DFT results

Task: estimate the r2SCAN+D3(BJ) result for iridium(IV) oxide (IrO2) (R-3m).
Answer: average electron speed at the Fermi level 2.403 10⁵ m/s

Q: What does DFT (LDA) give for C2H9N11O8 (C2/c) (pressurized to 1.5 GPa) (remark: doubtful)?
A: The CBM effective mass is 5.33 mₑ.

Q: What does hybrid DFT (HSE06) give for Cd3Hg2Te5 (Imm2)?
A: The theoretical Eg is 0.8 eV.

Task: estimate the MACE-MPA-0 (machine-learned potential) result for Co6NiTa2Si2 (P3m1).
Answer: volume 12 Å³/atom

Q: What does r2SCAN+rVV10 give for CrCo2 (Cmcm)?
A: The electronic density of states near the Fermi level (within about 0.2 eV) is 1.052 states/eV per atom.

Task: estimate the MS1 result for BaMoSe3 (P63/mmc) (at 1 GPa).
Answer: volume 26 Å³/atom

Task: estimate the DFT (PBEsol) result for Sc2Pd4ZnIn (C2).
Answer: E_f -0.8 eV per atom

Q: What does DFT (PBEsol) give for Mn5Au (P-62m)?
A: The Debye temperature from elastic wave velocities is 484.0 K.